When a (001) slab of AgBO₂ (space group #15) (7.6 Å film) is calculated with DFT-PBEsol, the calculated E_g is 2.12 eV. When Co₃Ni (space group #59) is calculated with DFT-r2SCAN, the formation energy is -0.04 eV atom⁻¹. We ran DFT-HSE06 on a (112̄0) slab of LaFeO₃ (space group #167) (8.2 Å film) (remark: doubtful) and found that its calculated E_g is 0.87 eV. When a two-dimensional crystal of AlIn₂Se₃ (space group #1) (1 layer) is calculated with r2SCAN+rVV10, the EA is 3.82 eV. When Te on the P site (Te_P) (site 3 of 4) in In₅AlP₄As₂ (space group #6) (1 in 16) is calculated with DFT-HSE06, the calculated widest band gap in the vicinity of the Fermi level is 1.149 eV and the calculated HOMO-LUMO gap is 0.000 eV. When a neutral La-site vacancy (V_La) (next to 4 Pd and 8 Si) in La₂PdSi₃ (space group #69) (24-atom cell, from the pure elements) is calculated with DFT-PBEsol, the formation energy is 4.24 eV. When Zn on the Sn site (Zn_Sn) in Y₅Sn₃ (space group #193) (1 in 12) is calculated with DFT-PBEsol, the energy of substitution is 1.91 eV. We ran r2SCAN+rVV10 on 1T-PdSe₂ (space group #164) and found that its density of electronic states g(E) within roughly 0.4 eV on either side of the Fermi level is 0.373 states/eV per atom.